compound; space group; system; functional; magnetic moment [μB per atom]
RhPd4Ni4; I4/mmm; (110) surface, 11.2 Å film; WC; 0.63